First-principles data

We ran PET-OMat-S (machine-learned potential) on SnZrPb₂Se₆ (#8) (+1.5% [100]/[010] shear strain) and found that its strain energy is 0.229 meV/atom and its tangential stress is 0.144 GPa. We ran GFN1-xTB (tight binding) on Sn3SiGe4 (Cm) (-2.25% uniaxial strain along [010]) and found that its strain energy is 2.492 meV/atom and its applied uniaxial stress (σ > 0 for tension) is -1.210 GPa. When Al₄NiPt₃ (#146) (under uniaxial strain of +2% in the [1-100] direction, other dimensions fixed) is calculated with DFT (PBEsol), the strain energy is 4.957 meV/atom and the applied uniaxial stress (σ > 0 for tension) is 5.634 GPa. We ran Stillinger-Weber (force field) on ordered ZnS₀.₈Se₀.₂ (#160) (+1% [1-100] uniaxial strain) and found that its strain energy is 0.467 meV/atom and its applied uniaxial stress (σ > 0 for tension) is 0.756 GPa. When AlScLa₂O₆ (#148) ((0001) plane strained biaxially by +0.8%) is calculated with SevenNet-l3i5+D3(BJ) (machine-learned potential), the strain energy is 1.749 meV/atom and the average in-plane stress (tensile positive) is 2.873 GPa. We ran DFT (PBEsol) on NiO (#131) (+1% [100] uniaxial strain) and found that its strain energy is 0.624 meV/atom and its applied uniaxial stress (σ > 0 for tension) is 2.280 GPa. We ran PET-OMat-S (machine-learned potential) on stishovite (SiO₂) (#136) (+1.5% [110]/[001] shear strain) and found that its strain energy is 1.303 meV/atom and its tangential stress is 3.443 GPa. We ran Stillinger-Weber (force field) on CdHgZn3S5 (R3m) (+1.6% biaxial strain in the (0001) plane, other dimensions held) and found that its strain energy is 6.794 meV/atom and its average in-plane stress (tensile positive) is 3.046 GPa. When Bi2Al4O9 (Pbam) (-1% biaxial strain in the (001) plane) is calculated with PET-MAD-S 1.6 (machine-learned potential), the strain energy is 1.928 meV/atom and the average in-plane stress (tensile positive) is -2.597 GPa. When BN (#42) (under uniaxial strain of -3% in the [001] direction, other dimensions fixed) is calculated with rev-vdW-DF2, the strain energy is 23.50 meV/atom and the applied uniaxial stress (σ > 0 for tension) is -28.37 GPa. We ran DFT (PBEsol) on ordered In₀.₂₅Ga₀.₂₅Al₀.₅P (#156) ((0001) plane strained biaxially by +3%) and found that its strain energy is 19.67 meV/atom and its average in-plane stress (tensile positive) is 4.715 GPa. When SnTe2 (Fd-3m) (-1.5% biaxial strain in the (001) plane) is calculated with PET-MAD-S 1.6 (machine-learned potential), the strain energy is 2.091 meV/atom and the average in-plane stress (tensile positive) is -0.653 GPa. When HfSiC₂ (#156) (+2% [0001] uniaxial strain) is calculated with MACE-MPA-0 (machine-learned potential) (remark: doubtful: it relaxed to a cell whose proportions differ from the given one's by over 8%), the strain energy is 1.325 meV/atom and the applied uniaxial stress (σ > 0 for tension) is 1.414 GPa. When tetrataenite (FeNi) ((001) plane strained biaxially by -1%) is calculated with CHGNet 0.3.0 (machine-learned potential), the strain energy is 0.540 meV/atom and the average in-plane stress (tensile positive) is -0.809 GPa. When β-Y2Si2O7 (C2/m) (+1.5% biaxial strain in the (100) plane, other dimensions held) is calculated with DFT (PBEsol), the strain energy is 4.853 meV/atom and the average in-plane stress (tensile positive) is 4.283 GPa. We ran DFT (PBEsol) on In₃PAsSb (#8) ((100) plane strained biaxially by +2.4%) and found that its strain energy is 9.682 meV/atom and its average in-plane stress (tensile positive) is 2.351 GPa. When GeSi₂ (#164) (+2.4% [1-100] uniaxial strain) is calculated with Tersoff (force field), the strain energy is 5.316 meV/atom and the applied uniaxial stress (σ > 0 for tension) is 3.417 GPa. When hexagonal Ge₂Sb₂Te₅ (+1.2% [0001]/[1-100] shear strain) is calculated with rev-vdW-DF2, the strain energy is 0.459 meV/atom and the tangential stress is 0.418 GPa. When ordered Sn₀.₂₅Si₀.₇₅ (#42) (+1.8% [100]/[001] shear strain) is calculated with rSCAN, the strain energy is 1.085 meV/atom and the tangential stress is 0.781 GPa. When CdLi₂SiS₄ (#82) (-2% [001] uniaxial strain) is calculated with DFT (PBE), the strain energy is 0.739 meV/atom and the applied uniaxial stress (σ > 0 for tension) is -0.539 GPa. When Ni₂RuCoGe₄ (#6) (+2.4% [010] uniaxial strain) is calculated with SevenNet-0 (machine-learned potential) (remark: doubtful: it relaxed to a cell whose proportions differ from the given one's by over 8%), the strain energy is 0.350 meV/atom and the applied uniaxial stress (σ > 0 for tension) is 0.317 GPa. When a sheet of BiSbS3 (-0.75% uniaxial strain in its plane, at right angles to a shortest lattice vector) is calculated with r2SCAN meta-GGA, the strain energy is 0.387 meV/atom and the 2D uniaxial stress σ (positive in tension) is -0.560 N/m. When SnZnCu₂S₃Se (#1) (+2.4% [010] uniaxial strain) is calculated with r2SCAN meta-GGA, the strain energy is 1.969 meV/atom and the applied uniaxial stress (σ > 0 for tension) is 1.282 GPa. When CuPt-type In₀.₅Ga₀.₅As ((0001) plane strained biaxially by +2.4%) is calculated with PET-OMat-S (machine-learned potential), the strain energy is 10.64 meV/atom and the average in-plane stress (tensile positive) is 2.563 GPa. We ran CHGNet 0.3.0 (machine-learned potential) on a sheet of W3S4Se2 (-1.2% biaxial strain in its plane) and found that its strain energy is 3.454 meV/atom and its average in-plane stress σ_2D (+ tensile, − compressive) is -1.622 N/m. When In₄AsN₃ (#215) (-0.75% [001] uniaxial strain) is calculated with DFT (PBE), the strain energy is 0.210 meV/atom and the applied uniaxial stress (σ > 0 for tension) is -0.458 GPa. We ran DFT-LDA on AlTi₃HfN₃ (#164) (-1% [0001] uniaxial strain) and found that its strain energy is 1.366 meV/atom and its applied uniaxial stress (σ > 0 for tension) is -3.418 GPa. We ran MACE-MPA-0 (machine-learned potential) on SnTi₂Ba₃O₉ (#65) ((001) plane strained biaxially by -1%) and found that its strain energy is 2.567 meV/atom and its average in-plane stress (tensile positive) is -3.102 GPa. When PdSeS (#29) (+3% [010] uniaxial strain) is calculated with rev-vdW-DF2, the strain energy is 0.700 meV/atom and the applied uniaxial stress (σ > 0 for tension) is 0.350 GPa. We ran DFT (PBE) on ordered W₀.₅Mo₀.₅O₃ (#38) ((001) plane strained biaxially by -2%) and found that its strain energy is 9.536 meV/atom and its average in-plane stress (tensile positive) is -5.261 GPa. When CuPt-ordered InAs₀.₅Sb₀.₅ ((11-20) plane strained biaxially by -1.6%) is calculated with PET-OMat-S (machine-learned potential), the strain energy is 4.429 meV/atom and the average in-plane stress (tensile positive) is -1.350 GPa. When tiemannite (HgSe) (+2.4% biaxial strain parallel to (111), zero out-of-plane strain) is calculated with PBEsol+D3(BJ)-ATM, the strain energy is 12.02 meV/atom and the average in-plane stress (tensile positive) is 2.742 GPa.